compound; symmetry; case; method; remark; result
B-type O₃Y₂; -; As-for-O substitution (site 5 of 5), substituted fraction x = 1/18; DFT-r2SCAN; -; substitution energy 7.69 eV
Au₄LaMgZn₂; R3̄m, No. 166; neutral Mg-site vacancy, 32-atom host supercell, chemical potentials taken from the elemental phases; DFT-HSE06; doubtful: it includes the strain energy of another functional's geometry; formation energy 1.36 eV
Nb₆PdTa₅; Immm, No. 71; neutral Ta-site vacancy (site 2 of 3), 24-atom host supercell, chemical potentials taken from the elemental phases; SevenNet-l3i5 (machine-learned potential); -; formation energy 2.10 eV
In₈Sn; I4/mmm, No. 139; -; DFT-PBEsol; -; volume 25.4 Å³/atom
AlRhRuTi; F4̄3m, No. 216; (110) facet, 8.5 Å thick layer; WC; -; work function 4.55 eV
SnGe3S2Se2; R3m; (11-20) surface, 5.9 Å film; DFT-PBEsol; -; electron affinity 4.16 eV
wolframite-type InO₄V; -; P-for-O substitution (2-fold site), P doping level: 3.12%; DFT-r2SCAN; doubtful: the cells may differ in a second way, such as a distortion that only some of them made, so their differences needn't come from the stated change; "lattice constant a 4.843 Å; lattice constant b 5.824 Å; lattice constant c 5.070 Å; change in volume per atom 7.168 %"
Ba₃F₃N; P2₁/m, No. 11; (010) facet, 4.0 Å thick layer; DFT-HSE06; -; electron affinity 1.04 eV